DFT results

gas-phase ion-pair formation e⁻ + GaH3(NMe3) → GaH2(NMe3)⁺ + H⁻ + e⁻; ωB97M-V//ωB97X-D3(BJ) (remark: not checked against measurements); 0 K thermochemical threshold energy: 8.09 eV